Relaxed structures from a DFT study of these cases:
- an O vacancy with 2 N in place of 2 O beside it near the interface of amorphous SiO2 on amorphous InGaZnO4
- an O vacancy near the interface of amorphous SiO2 on amorphous InGaZnO4

They can include metastable forms and reference structures, such as a clean host or a free molecule. Learned potentials proposed many of the starting structures, and made any amorphous part.

A periodic cell (Ga20In20N2O147Si35Zn20), relaxed in HSE06:
244
Lattice="11 0 0 0 11 0 0 0 26.3236" pbc="T T T"
O 7.483 9.95 0.11
Si 9.158 10.06 0.057
O 4.595 10.344 0.138
O 9.665 0.519 0.287
O 6.721 1.801 0.432
O 4.304 3.006 0.424
In 4.546 5.5 0.38
O 1.329 7.625 0.426
Zn 8.826 2.104 0.666
Ga 6.17 0.099 0.804
Zn 0.092 6.04 0.835
O 9.102 6.091 1.151
O 6.169 7.766 1.223
O 9.75 9.068 1.232
O 1.897 10.247 1.172
In 8.153 7.688 1.839
Ga 0.635 8.834 1.773
In 2.055 1.233 2.074
O 0.863 4.65 2.095
O 8.93 3.222 2.233
O 4.377 5.346 2.471
Zn 5.055 8.859 2.498
O 6.045 10.658 2.563
O 3.152 8.367 2.747
Ga 10.61 3.497 2.846
Zn 2.632 4.484 2.91
O 0.006 7.333 2.907
O 0.304 1.8 3.015
O 5.916 2.733 3.18
O 3.361 0.141 3.359
O 0.624 9.833 3.423
Zn 7.788 2.45 3.528
O 2.889 2.705 3.48
Ga 5.618 4.485 3.642
O 8.147 8.542 3.69
Zn 3.814 6.939 3.838
O 7.059 5.581 3.928
Ga 2.429 9.652 3.859
Zn 7.469 10.291 3.935
In 5.074 1.042 4.051
Zn 0.612 5.928 4.096
O 8.578 0.836 4.25
O 5.279 8.086 4.418
O 10.41 4.378 4.521
In 10.091 8.301 4.543
In 10.683 0.576 4.634
O 2.503 5.71 4.551
Zn 6.976 7.341 5.003
Ga 2.581 2.182 5.216
O 4.812 4.54 5.347
In 8.47 4.883 5.329
O 6.237 10.849 5.362
O 1.614 0.688 5.506
O 7.344 3.129 5.553
O 2.666 9.079 5.595
O 8.818 6.909 5.712
O 10.2 9.896 5.762
O 4.272 1.824 5.878
O 0.344 7.06 5.903
Zn 5.108 9.261 6.018
Ga 3.21 4.971 6.208
O 10.111 1.836 6.314
O 1.923 3.559 6.346
In 7.991 1.221 6.371
Zn 10.912 3.599 6.407
Ga 1.912 7.718 6.555
Ga 5.709 3.549 6.677
O 6.368 7.952 7.018
O 9.511 4.803 7.248
O 3.037 6.462 7.235
In 2.052 10.578 7.215
Ga 10.041 6.676 7.304
O 6.169 1.884 7.568
O 6.656 4.934 7.611
O 4.265 10.147 7.556
Ga 4.576 0.966 7.658
Zn 10.034 9.898 7.658
O 4.058 3.965 7.847
O 8.122 10.645 7.75
Ga 7.588 8.894 7.992
O 1.635 8.695 8.138
O 2.819 1.3 8.21
O 9.286 8.136 8.192
Zn 10.401 1.68 8.363
Ga 2.432 3.076 8.374
Zn 5.781 6.63 8.402
O 0.37 0.012 8.464
O 8.54 2.276 8.453
Ga 7.992 4.058 8.584
O 0.433 6.208 8.615
O 0.587 3.3 8.728
Ga 6.907 1.47 9.34
In 2.317 6.995 9.334
O 4.365 7.651 9.437
O 5.108 0.702 9.633
Ga 10.794 4.78 9.558
O 6.879 9.039 9.7
In 4.79 9.623 9.734
Zn 4.868 4.088 9.791
O 6.66 3.309 9.89
O 8.965 4.977 9.872
Zn 0.938 9.711 9.996
O 3.149 3.07 10.197
O 6.279 6.106 10.411
O 3.465 5.601 10.521
O 2.88 10.161 10.726
O 7.684 0.745 10.842
In 3.144 1.169 10.932
O 10.311 10.394 10.852
O 1.39 8.032 11.03
In 8.36 9.736 10.959
Ga 7.941 5.864 11.19
O 0.509 5.047 11.254
Ga 4.766 6.742 11.285
O 9.767 2.56 11.424
Zn 2.334 4.309 11.456
O 8.981 7.289 11.685
Ga 10.579 0.953 11.842
In 7.739 2.673 11.786
O 1.286 1.633 11.943
O 4.757 8.505 12.009
O 5.716 2.546 12.316
In 0.14 6.956 12.323
O 7.628 4.658 12.549
Zn 10.561 3.912 12.581
In 2.698 8.96 12.687
O 7.59 9.51 12.867
O 3.599 1.177 13.008
O 4.556 5.723 13.035
O 2.198 6.9 13.332
O 9.928 0.089 13.404
O 2.43 4.202 13.393
Si 5.107 1.57 13.49
Zn 8.516 7.904 13.548
Ga 5.753 9.219 13.492
O 5.914 0.163 13.609
O 10.336 5.548 13.702
O 10.411 8.428 13.676
O 1.371 10.174 13.718
Zn 7.893 0.228 13.817
In 5.963 4.239 13.845
Si 3.1 5.644 13.844
In 1.909 2.092 13.964
O 8.22 2.127 13.985
O 10.857 2.728 14.098
Si 10.84 9.92 14.122
O 6.611 7.763 14.366
O 4.07 9.275 14.453
O 5.103 2.562 14.734
Si 9.471 2.587 14.932
Si 9.762 5.486 15.212
O 3.354 5.648 15.44
O 8.632 6.671 15.361
O 9.077 4.056 15.492
O 6.348 5.306 15.482
Si 6.978 6.738 15.578
O 10.373 10.071 15.688
O 2.044 2.006 15.95
Si 4.041 9.723 16.026
O 9.739 1.602 16.181
O 10.927 5.702 16.291
O 5.376 10.605 16.251
O 7.888 10.851 16.367
O 2.744 10.546 16.483
Si 9.499 0.067 16.607
O 4.371 3.76 16.997
Si 3.538 5.118 16.963
O 6.618 7.393 17.004
O 4.187 8.455 16.993
Si 2.435 1.017 17.13
Si 6.509 0.223 17.193
O 6.274 1.81 17.375
O 2.06 4.893 17.608
Si 0.55 5.456 17.747
Si 5.21 7.508 17.8
Si 4.928 2.57 17.904
O 4.385 6.134 17.903
O 3.745 1.472 17.99
O 9.855 10.824 18.148
O 1.246 0.89 18.228
O 0.6 6.91 18.45
O 10.615 4.497 18.669
O 6.533 10.545 18.661
Si 10.901 0.659 19.066
O 5.67 8.121 19.229
O 5.337 3.191 19.349
O 10.142 2.035 19.446
O 2.608 8.183 19.607
Si 1.28 7.29 19.846
Si 5.859 9.633 19.804
Si 10.403 3.533 19.952
O 4.346 10.103 20.188
O 0.186 10.842 20.415
O 1.695 5.947 20.637
Si 4.803 3.903 20.68
O 0.266 8.2 20.713
O 3.211 3.726 20.755
O 5.074 5.501 20.759
Si 3.354 8.989 20.802
O 0.723 3.509 20.862
O 9.215 4.02 20.968
O 6.705 9.689 21.168
Si 1.905 4.487 21.285
Si 0.61 9.639 21.386
O 4.181 7.907 21.671
O 2.204 9.703 21.686
O 5.48 3.218 21.965
Si 5.01 6.565 21.974
O 6.546 6.907 22.305
Si 8.986 3.88 22.569
O 6.112 0.775 22.675
Si 6.722 10.273 22.692
O 10.81 9.735 22.766
O 7.878 2.749 22.888
O 1.984 4.689 22.885
Si 6.32 2.329 22.99
O 8.915 7.865 22.962
O 8.296 10.432 23.062
O 8.397 5.269 23.239
O 10.376 3.583 23.341
O 4.316 5.883 23.276
Si 7.777 6.787 23.303
Si 9.414 9.34 23.437
O 5.967 9.353 23.758
Si 2.867 5.522 23.947
O 2.123 6.934 24.302
O 5.73 2.625 24.48
Si 10.71 3.844 24.925
O 7.307 6.887 24.875
O 9.629 9.322 25.026
O 2.561 9.459 25.169
N 3.164 4.577 25.331
O 10.647 5.408 25.328
O 1.066 3.115 25.44
O 9.283 3.357 25.62
Si 2.45 7.88 25.572
In 5.879 8.494 25.576
Si 2.717 2.969 25.794
In 8.367 5.245 25.801
O 3.997 7.428 26.013
Si 5.78 2.944 26.059
N 2.612 1.303 26.219
O 6.395 4.454 26.305
Si 2.931 10.634 26.256

A periodic cell (Ga20In20N2O147Si35Zn20), relaxed in HSE06:
244
Lattice="11 0 0 0 11 0 0 0 26.3236" pbc="T T T"
O 6.374 4.446 0.081
O 7.552 9.956 0.068
Si 9.206 10.07 0.067
O 4.261 2.883 0.343
In 4.503 5.486 0.32
O 9.72 0.505 0.42
O 1.33 7.789 0.433
O 6.771 1.832 0.465
O 2.317 0.009 0.733
Ga 6.238 0.112 0.734
Zn 8.84 2.095 0.679
Zn 0.169 6.034 0.742
O 9.18 6.118 1.115
O 6.178 7.818 1.208
O 9.716 9.032 1.25
In 8.126 7.66 1.81
Ga 0.51 8.76 1.82
O 8.885 3.256 2.238
O 0.81 4.775 2.196
In 1.961 1.071 2.337
O 4.335 5.317 2.439
Zn 5.032 8.89 2.442
O 6.037 10.667 2.501
O 3.137 8.345 2.65
Ga 10.541 3.578 2.869
Zn 2.606 4.425 2.885
O 0.867 10.127 3.03
O 0.256 1.912 3.126
O 0.013 7.468 3.093
O 5.906 2.732 3.162
O 3.424 0.057 3.506
Zn 7.775 2.424 3.514
O 2.892 2.658 3.494
Ga 5.579 4.475 3.616
Zn 3.789 6.906 3.749
O 8.074 8.493 3.697
Ga 2.463 9.56 3.839
O 7.018 5.567 3.93
Zn 7.425 10.269 3.882
In 5.09 1.056 4.042
Zn 0.596 5.913 4.106
O 8.554 0.793 4.244
O 5.197 8.101 4.403
O 2.485 5.706 4.536
O 10.321 4.415 4.561
In 10.639 0.62 4.662
In 9.902 8.175 4.696
Zn 6.857 7.299 4.992
Ga 2.586 2.194 5.253
O 4.78 4.545 5.333
O 6.227 10.843 5.346
In 8.375 4.851 5.385
O 1.585 0.72 5.499
O 7.276 3.08 5.551
O 2.524 9.021 5.574
O 10.454 9.824 5.685
O 8.675 6.873 5.814
O 4.293 1.867 5.894
O 0.251 6.952 5.967
Zn 5.099 9.266 6.009
Ga 3.18 4.981 6.192
O 10.046 1.824 6.332
O 1.885 3.57 6.346
In 7.92 1.198 6.378
Zn 10.87 3.582 6.405
Ga 1.816 7.669 6.567
Ga 5.631 3.497 6.662
O 6.313 7.935 7.026
O 2.981 6.447 7.244
In 1.997 10.544 7.174
O 9.454 4.75 7.279
Ga 10.005 6.591 7.398
O 4.212 10.13 7.526
O 6.129 1.837 7.604
O 6.62 4.89 7.588
Zn 10.056 9.832 7.586
O 8.188 10.532 7.579
Ga 4.524 0.942 7.665
O 4.017 3.95 7.841
Ga 7.577 8.847 7.979
O 1.583 8.665 8.142
O 2.767 1.282 8.166
O 9.279 8.1 8.204
Zn 10.338 1.634 8.377
Ga 2.387 3.056 8.367
Zn 5.756 6.595 8.393
O 0.334 10.979 8.441
O 8.479 2.233 8.475
Ga 7.953 4.029 8.592
O 0.541 3.249 8.729
O 0.409 6.146 8.665
In 2.297 6.972 9.342
Ga 6.811 1.506 9.391
O 4.344 7.633 9.431
Ga 10.774 4.71 9.604
O 5.035 0.688 9.653
O 6.872 9.1 9.672
In 4.761 9.601 9.74
Zn 4.811 4.082 9.778
O 6.607 3.332 9.906
O 8.944 4.939 9.882
Zn 0.908 9.694 9.988
O 3.105 3.044 10.184
O 6.3 6.148 10.399
O 3.477 5.574 10.52
O 2.848 10.143 10.726
O 7.637 0.76 10.844
In 3.121 1.15 10.948
O 10.298 10.413 10.857
O 1.377 8.014 11.026
In 8.342 9.773 10.96
Ga 7.942 5.855 11.196
O 0.514 5.018 11.275
Ga 4.774 6.732 11.281
O 9.767 2.551 11.435
Zn 2.338 4.289 11.468
O 8.996 7.269 11.687
In 7.745 2.663 11.822
Ga 10.585 0.951 11.876
O 1.286 1.638 11.969
O 4.763 8.51 11.987
O 5.716 2.542 12.318
In 0.139 6.945 12.329
Zn 10.567 3.901 12.603
O 7.621 4.651 12.553
In 2.701 8.953 12.685
O 7.605 9.516 12.871
O 3.603 1.161 13.012
O 4.568 5.727 13.024
O 2.21 6.897 13.326
O 9.931 0.079 13.429
O 2.453 4.199 13.401
Si 5.111 1.56 13.489
Zn 8.529 7.902 13.537
Ga 5.765 9.214 13.477
O 5.929 0.161 13.604
O 10.353 5.541 13.709
O 10.424 8.423 13.689
O 1.381 10.17 13.712
In 5.956 4.233 13.85
Si 3.117 5.647 13.843
Zn 7.9 0.208 13.909
In 1.928 2.096 13.987
O 8.235 2.122 14.005
O 10.87 2.721 14.108
Si 10.858 9.913 14.136
O 6.619 7.741 14.331
O 4.089 9.274 14.439
O 5.095 2.554 14.732
Si 9.486 2.592 14.948
Si 9.78 5.489 15.22
O 8.648 6.674 15.35
O 3.394 5.658 15.432
O 9.091 4.062 15.501
O 6.37 5.297 15.477
Si 6.994 6.733 15.556
O 10.425 10.077 15.709
O 2.056 2.021 15.969
Si 4.072 9.73 16.012
O 9.775 1.616 16.197
O 5.42 10.599 16.225
O 10.945 5.704 16.295
O 7.932 10.869 16.308
O 2.785 10.568 16.464
Si 9.543 0.079 16.614
O 4.414 3.772 16.993
Si 3.577 5.127 16.96
O 6.641 7.406 16.97
O 4.213 8.464 16.977
Si 2.467 1.024 17.138
Si 6.552 0.235 17.155
O 6.306 1.818 17.335
O 2.095 4.889 17.585
Si 0.593 5.469 17.744
Si 5.244 7.525 17.785
Si 4.971 2.579 17.898
O 4.419 6.15 17.895
O 3.783 1.484 17.984
O 1.283 0.867 18.235
O 9.868 10.852 18.162
O 0.676 6.938 18.411
O 6.626 10.559 18.614
O 10.666 4.52 18.683
Si 10.94 0.658 19.087
O 5.743 8.15 19.192
O 5.403 3.193 19.335
O 10.216 2.05 19.478
O 2.703 8.223 19.55
Si 1.395 7.303 19.795
Si 5.946 9.662 19.768
Si 10.5 3.551 19.974
O 4.436 10.153 20.129
O 0.221 10.812 20.418
O 1.857 5.938 20.515
Si 4.928 3.904 20.693
O 5.179 5.507 20.736
O 0.384 8.173 20.704
Si 3.455 9.028 20.746
O 0.855 3.521 20.826
O 3.342 3.716 20.836
O 9.361 4.056 21.033
O 6.808 9.73 21.116
Si 2.022 4.515 21.256
Si 0.704 9.619 21.38
O 4.335 7.959 21.576
O 2.302 9.715 21.642
O 5.675 3.224 21.937
Si 5.127 6.604 21.926
O 6.678 6.86 22.285
Si 9.13 3.856 22.629
O 6.241 0.767 22.722
Si 6.839 10.263 22.662
O 2.009 4.828 22.835
O 10.926 9.674 22.772
O 8.044 2.695 22.881
Si 6.469 2.327 22.997
O 9.022 7.824 23.046
O 8.418 10.399 23.025
O 4.366 6.009 23.223
O 8.5 5.227 23.328
Si 7.862 6.755 23.345
O 10.51 3.529 23.412
Si 9.526 9.318 23.453
O 6.111 9.265 23.67
Si 2.93 5.615 23.901
O 2.167 6.988 24.36
O 5.959 2.73 24.479
N 3.171 1.372 24.821
O 7.341 6.849 24.902
Si 10.858 3.79 24.997
O 9.752 9.383 25.043
O 2.681 9.516 25.067
N 3.28 4.574 25.182
O 10.811 5.37 25.319
Si 2.9 2.881 25.411
In 5.886 8.536 25.532
O 1.191 3.048 25.587
Si 2.508 8.002 25.578
O 9.403 3.362 25.695
Si 3.209 10.975 25.693
In 8.375 5.185 25.819
Si 5.79 2.931 26.062
O 4.015 7.474 26.068
O 4.799 10.434 26.16

A periodic cell (Ga20In20N2O147Si35Zn20, charge -1, net moment 1 μB), relaxed in HSE06:
244
Lattice="11 0 0 0 11 0 0 0 26.3236" pbc="T T T"
O 6.675 4.51 0.003
O 7.475 10.032 0.059
Si 9.14 10.016 0.122
O 4.628 10.13 0.239
O 6.585 1.857 0.391
O 1.577 7.335 0.529
O 9.681 0.474 0.599
Zn 8.663 2.117 0.578
Zn 0.351 5.747 0.594
Ga 6.121 0.129 0.75
O 4.491 3.637 0.701
In 5.236 5.773 0.9
O 1.901 10.111 0.884
O 9.424 5.953 1.083
O 6.502 7.445 1.113
O 9.707 8.945 1.164
In 0.738 0.762 1.524
In 8.437 7.505 1.915
Ga 1.185 8.581 1.974
Zn 3.003 3.817 2.107
O 1.093 4.598 2.119
O 9.077 3.148 2.158
O 6.145 10.811 2.526
O 4.352 5.452 2.732
Zn 4.687 9.425 2.798
Ga 10.709 3.543 2.863
O 2.839 8.476 2.898
O 0.105 7.406 3.057
O 6.085 2.871 3.212
O 0.652 10.152 3.155
O 0.473 1.949 3.323
Zn 7.91 2.47 3.504
O 3.661 10.935 3.478
O 3.35 2.775 3.643
O 8.186 8.518 3.703
Ga 5.57 4.518 3.824
Zn 3.748 7.028 3.844
Zn 0.865 5.832 3.91
Zn 7.478 10.3 3.88
In 5.072 1.272 4.045
O 7.059 5.623 3.955
Ga 2.257 10.025 4.125
O 8.614 0.84 4.268
O 5.221 8.235 4.35
O 10.408 4.483 4.488
In 10.673 0.622 4.731
In 10.054 8.169 4.695
O 2.466 6.105 4.943
Zn 6.903 7.392 4.949
Ga 2.598 2.216 5.178
O 6.268 10.953 5.321
O 1.749 0.594 5.432
In 8.457 4.925 5.378
O 4.843 4.637 5.519
O 7.337 3.161 5.647
O 2.568 9.066 5.672
O 10.469 9.836 5.748
O 8.7 6.936 5.833
O 4.285 1.89 5.986
Zn 5.134 9.379 5.981
O 0.243 7.023 6.079
O 1.905 3.551 6.338
Ga 3.198 4.977 6.307
In 7.928 1.221 6.378
O 10.118 1.867 6.357
Zn 10.906 3.647 6.371
Ga 1.936 7.551 6.492
Ga 5.679 3.519 6.773
O 6.293 7.961 6.991
O 9.485 4.778 7.298
In 2.04 10.487 7.262
O 3.042 6.41 7.438
Ga 10.027 6.645 7.452
Zn 10.056 9.825 7.629
O 4.282 10.154 7.571
O 8.184 10.555 7.598
Ga 4.532 0.98 7.687
O 6.164 1.842 7.656
O 6.614 4.912 7.725
O 4.024 3.907 7.935
Ga 7.562 8.858 7.948
O 1.62 8.629 8.188
O 2.77 1.248 8.253
O 9.248 8.121 8.284
Zn 10.381 1.653 8.371
Ga 2.41 3.027 8.443
Zn 5.709 6.627 8.389
O 8.517 2.231 8.505
O 0.347 10.981 8.457
Ga 7.989 4.023 8.621
O 0.577 3.254 8.775
O 0.382 6.172 8.755
Ga 6.858 1.465 9.425
In 2.3 6.972 9.384
O 4.368 7.641 9.508
Ga 10.789 4.704 9.637
O 6.855 9.08 9.649
O 5.061 0.698 9.707
In 4.767 9.616 9.728
Zn 4.852 4.091 9.838
O 8.959 4.904 9.944
O 6.644 3.291 9.961
Zn 0.932 9.643 9.975
O 3.134 3.033 10.262
O 6.278 6.105 10.452
O 3.477 5.578 10.577
O 2.863 10.12 10.758
O 7.676 0.705 10.892
In 8.361 9.661 10.924
O 10.309 10.335 10.852
In 3.149 1.125 10.971
O 1.385 7.998 11.092
Ga 7.927 5.838 11.222
O 0.529 4.984 11.316
Ga 4.769 6.737 11.317
O 9.768 2.505 11.446
Zn 2.363 4.29 11.517
O 8.963 7.283 11.678
Ga 10.579 0.89 11.836
In 7.743 2.673 11.817
O 1.279 1.573 11.981
O 4.738 8.479 12.075
In 0.124 6.909 12.338
O 5.728 2.513 12.375
Zn 10.578 3.837 12.604
O 7.598 4.645 12.593
In 2.681 8.92 12.719
O 7.557 9.467 12.831
O 3.607 1.143 13.053
O 4.551 5.706 13.085
O 9.924 0.039 13.405
O 2.177 6.863 13.39
Si 5.11 1.543 13.546
O 2.438 4.173 13.456
Zn 8.493 7.885 13.549
Ga 5.739 9.197 13.535
O 10.222 5.496 13.635
O 5.918 0.134 13.666
Zn 7.898 0.209 13.69
O 10.388 8.377 13.694
O 1.355 10.119 13.772
In 5.944 4.223 13.888
Si 3.1 5.623 13.898
In 1.908 2.056 13.981
O 8.224 2.09 13.998
O 10.859 2.688 14.145
Si 10.817 9.868 14.144
O 6.633 7.77 14.429
O 4.066 9.242 14.513
O 5.098 2.542 14.787
Si 9.464 2.538 14.961
Si 9.736 5.44 15.171
O 8.633 6.63 15.403
O 9.074 4.013 15.521
O 6.336 5.3 15.524
O 3.385 5.646 15.489
Si 6.986 6.724 15.629
O 10.312 10.009 15.697
O 2.094 1.993 15.956
O 0.01 5.676 16.113
Si 4.041 9.703 16.078
O 9.711 1.535 16.199
O 5.352 10.619 16.295
O 2.726 10.509 16.527
O 7.862 10.789 16.503
Si 9.471 0.004 16.647
Si 3.545 5.136 17.021
Si 2.449 1 17.139
O 4.336 3.753 17.082
O 6.646 7.376 17.064
O 4.222 8.454 17.068
Si 6.476 0.214 17.264
O 6.274 1.811 17.414
O 2.043 4.996 17.634
Si 0.521 5.538 17.623
Si 5.244 7.502 17.869
O 3.756 1.427 18.013
Si 4.92 2.546 17.953
O 4.418 6.127 17.965
O 1.244 0.937 18.213
O 0.471 7.043 18.229
O 9.912 10.756 18.169
O 10.525 4.578 18.475
O 6.42 10.566 18.746
Si 10.889 0.723 19.028
O 10.039 2.082 19.233
O 5.698 8.106 19.307
O 5.31 3.111 19.424
O 2.501 8.157 19.553
Si 10.28 3.588 19.732
Si 1.065 7.421 19.67
Si 5.792 9.628 19.893
O 4.254 9.989 20.27
O 3.069 4.046 20.375
O 0.22 0.06 20.452
O 1.264 6.045 20.466
O 0.079 8.422 20.468
O 0.598 3.534 20.645
Si 4.64 3.879 20.663
O 9.036 4.073 20.669
Si 3.248 8.854 20.817
O 5.22 5.38 20.862
Si 1.716 4.61 21.029
Si 0.528 9.739 21.312
O 6.614 9.787 21.261
O 3.997 7.695 21.664
O 2.099 9.594 21.681
O 4.863 3.024 22.014
Si 4.938 6.44 22.057
Si 8.72 3.969 22.254
O 6.396 7.002 22.439
O 7.425 3.058 22.535
O 1.842 4.777 22.601
O 10.728 9.832 22.687
Si 6.648 10.379 22.786
O 5.98 0.849 22.857
O 8.453 5.432 22.931
O 8.816 8.054 22.906
Si 5.995 2.446 23.003
O 10.037 3.417 23.012
O 8.233 10.616 23.079
Si 7.773 6.876 23.232
O 4.263 5.632 23.285
Si 9.347 9.507 23.412
Si 2.797 5.114 23.863
O 5.985 9.395 23.853
O 5.655 2.87 24.528
O 2.183 6.493 24.507
Si 10.414 3.453 24.59
O 7.491 6.874 24.84
O 0.547 2.336 24.898
N 2.824 3.819 24.871
O 9.649 9.544 24.988
Si 2.186 2.356 25.051
O 2.781 9.062 25.092
O 10.692 4.946 25.186
O 8.981 3.145 25.332
N 2.852 0.946 25.469
Si 2.667 7.531 25.621
In 6.022 8.432 25.622
In 8.541 5.233 25.727
O 4.226 7.16 26.041
Si 3.023 10.404 26.019
Si 5.747 3.157 26.115

A periodic cell (Ga20In20N2O147Si35Zn20, charge -2), relaxed in HSE06:
244
Lattice="11 0 0 0 11 0 0 0 26.3236" pbc="T T T"
O 6.725 4.517 0.003
O 7.507 10.005 0.079
Si 9.184 10.024 0.081
O 4.651 10.145 0.263
O 9.713 0.493 0.426
O 6.644 1.865 0.389
O 1.581 7.378 0.545
Zn 8.758 2.127 0.618
Zn 0.394 5.762 0.609
O 4.542 3.645 0.705
Ga 6.171 0.141 0.755
O 1.893 10.166 0.849
In 5.303 5.78 0.929
O 9.468 5.963 1.08
O 6.611 7.417 1.093
O 9.806 8.995 1.151
In 0.913 1.014 1.411
In 8.548 7.547 1.929
Ga 1.104 8.712 1.951
Zn 3.011 3.82 2.079
O 1.133 4.658 2.158
O 9.237 3.004 2.269
O 6.154 10.843 2.526
O 4.349 5.489 2.721
Zn 4.645 9.499 2.745
O 2.775 8.54 2.884
Ga 10.839 3.531 2.955
O 0.048 7.501 3.058
O 6.129 2.894 3.215
O 0.66 10.287 3.192
O 3.644 0.008 3.442
Zn 7.942 2.485 3.579
O 3.445 2.881 3.665
O 8.195 8.553 3.703
Ga 5.53 4.519 3.823
Zn 3.708 7.079 3.793
Zn 0.828 5.924 3.901
Zn 7.46 10.334 3.886
O 7.021 5.642 3.964
In 5.043 1.337 4.075
O 0.689 2.366 4.091
Ga 2.27 10.066 4.14
O 8.658 0.819 4.302
O 5.2 8.283 4.264
O 10.323 4.644 4.46
In 10.718 0.614 4.755
In 10.037 8.202 4.753
O 2.454 6.136 4.939
Zn 6.869 7.428 4.881
Ga 2.417 2.28 5.053
O 6.236 10.993 5.314
In 8.394 4.971 5.412
O 1.832 0.546 5.487
O 4.851 4.692 5.531
O 7.344 3.149 5.65
O 2.657 9.056 5.659
O 10.547 9.835 5.812
O 8.677 6.983 5.866
Zn 5.076 9.415 5.92
O 4.236 1.979 5.997
O 0.267 7.036 6.095
Zn 10.879 3.607 6.162
Ga 3.183 4.968 6.277
In 7.943 1.21 6.411
O 10.107 1.833 6.413
O 1.891 3.586 6.408
Ga 1.983 7.558 6.465
Ga 5.636 3.493 6.758
O 6.229 7.972 6.901
O 9.481 4.765 7.289
In 2.041 10.483 7.284
O 3.2 6.452 7.401
Ga 10.04 6.625 7.452
Ga 4.501 1.005 7.639
O 4.277 10.175 7.565
O 8.151 10.481 7.563
O 6.15 1.825 7.661
O 6.577 4.906 7.698
Zn 10.03 9.824 7.668
Ga 7.534 8.769 7.917
O 4.033 3.948 7.965
Zn 5.339 6.599 8.04
O 1.643 8.604 8.162
O 2.775 1.257 8.326
O 9.239 8.088 8.303
Zn 10.408 1.68 8.386
Ga 2.418 3.054 8.446
O 8.505 2.209 8.507
O 0.347 10.963 8.492
Ga 7.971 4.019 8.594
O 0.412 6.136 8.736
O 0.601 3.216 8.886
Ga 6.844 1.449 9.428
In 2.277 6.99 9.384
O 4.373 7.633 9.489
Ga 10.774 4.688 9.634
O 6.844 9.035 9.623
O 5.069 0.678 9.735
In 4.771 9.611 9.695
Zn 4.91 4.163 9.858
O 8.939 4.9 9.928
O 6.667 3.268 9.96
Zn 0.932 9.67 9.995
O 3.188 3.073 10.285
O 3.373 5.647 10.61
O 6.183 5.928 10.555
O 2.858 10.116 10.749
O 7.675 0.681 10.899
In 3.163 1.135 10.918
In 8.344 9.629 10.884
O 10.285 10.315 10.864
O 1.345 8.017 11.094
Ga 7.883 5.795 11.222
O 0.488 4.99 11.326
Ga 4.734 6.739 11.305
O 9.762 2.494 11.452
Zn 2.328 4.287 11.508
O 8.92 7.25 11.669
Ga 10.57 0.878 11.826
In 7.74 2.665 11.802
O 1.277 1.546 11.959
O 4.717 8.468 12.076
In 0.101 6.901 12.332
O 5.732 2.506 12.377
Zn 10.547 3.839 12.61
O 7.635 4.614 12.631
In 2.663 8.918 12.699
O 7.53 9.45 12.796
O 3.601 1.136 13.027
O 4.519 5.69 13.102
O 9.917 0.034 13.406
O 2.151 6.864 13.397
Si 5.098 1.536 13.537
O 2.396 4.171 13.457
Zn 8.464 7.871 13.525
Ga 5.726 9.19 13.522
Zn 7.887 0.204 13.61
O 5.907 0.126 13.667
O 10.215 5.494 13.652
O 10.353 8.368 13.685
O 1.339 10.094 13.779
In 1.902 2.048 13.949
In 5.929 4.219 13.868
Si 3.068 5.616 13.898
O 8.213 2.067 14.002
O 10.849 2.673 14.141
Si 10.798 9.853 14.139
O 6.633 7.773 14.436
O 4.061 9.235 14.511
O 5.074 2.537 14.778
Si 9.455 2.516 14.956
Si 9.722 5.422 15.181
O 8.62 6.608 15.426
O 9.068 3.99 15.527
O 6.31 5.297 15.514
O 3.346 5.641 15.496
Si 6.975 6.713 15.628
O 10.297 9.988 15.695
O 2.092 1.98 15.93
O 10.998 5.654 16.125
Si 4.037 9.696 16.072
O 9.707 1.518 16.2
O 5.345 10.612 16.303
O 2.721 10.5 16.522
O 7.857 10.772 16.531
Si 9.464 10.987 16.645
Si 3.531 5.131 17.02
Si 2.446 0.996 17.117
O 4.333 3.754 17.083
O 6.633 7.361 17.067
O 4.212 8.449 17.066
Si 6.469 0.209 17.269
O 6.27 1.808 17.412
Si 0.515 5.521 17.63
O 2.036 4.978 17.65
Si 4.913 2.542 17.946
Si 5.232 7.497 17.867
O 3.75 1.424 17.997
O 4.401 6.124 17.967
O 1.246 0.939 18.197
O 0.464 7.028 18.232
O 9.921 10.74 18.166
O 10.524 4.563 18.488
O 6.406 10.573 18.757
Si 10.899 0.71 19.018
O 10.052 2.067 19.24
O 5.688 8.106 19.304
O 5.296 3.095 19.425
O 2.494 8.152 19.547
Si 10.287 3.571 19.743
Si 1.061 7.409 19.669
Si 5.781 9.626 19.896
O 4.241 9.985 20.27
O 0.242 0.046 20.439
O 3.065 4.029 20.404
O 1.268 6.036 20.467
O 0.076 8.41 20.468
O 0.598 3.531 20.667
Si 4.641 3.864 20.671
O 9.034 4.045 20.668
Si 3.243 8.843 20.814
O 5.22 5.368 20.851
Si 1.716 4.608 21.052
Si 0.529 9.728 21.309
O 6.598 9.781 21.266
O 3.994 7.681 21.649
O 2.097 9.574 21.687
O 4.882 3.015 22.021
Si 4.942 6.431 22.044
Si 8.726 3.952 22.256
O 6.399 7 22.41
O 7.443 3.027 22.536
O 1.843 4.803 22.62
O 10.724 9.831 22.677
O 8.816 8.037 22.829
Si 6.647 10.366 22.796
O 5.98 0.836 22.872
O 8.447 5.421 22.899
Si 6.009 2.434 23.017
O 10.045 3.423 23.02
O 8.236 10.598 23.071
Si 7.777 6.867 23.198
O 4.278 5.63 23.277
Si 9.34 9.473 23.387
Si 2.818 5.12 23.88
O 5.998 9.377 23.863
O 5.689 2.875 24.536
O 2.227 6.494 24.547
Si 10.45 3.473 24.595
O 0.591 2.35 24.848
O 7.517 6.875 24.805
N 2.87 3.817 24.869
Si 2.228 2.353 25.026
O 9.619 9.431 24.961
O 2.829 9.056 25.097
O 10.741 4.97 25.172
N 2.894 0.934 25.404
O 9.031 3.178 25.365
In 6.066 8.432 25.647
In 8.58 5.265 25.725
Si 2.698 7.54 25.664
Si 3.046 10.41 26.012
Si 5.8 3.162 26.126
O 4.26 7.171 26.091
